{"compound": "(0 0 1) rutile VO2 surface", "system": "t_film = 5.6 Å", "method": "DFT (PBE)", "electronic DOS in a window of about ±0.2 eV centered on the Fermi energy [states/eV per atom]": 0.448, "degree of spin polarisation around EF [%]": 99.73, "maximum atom-resolved spin moment [μB]": 1.252}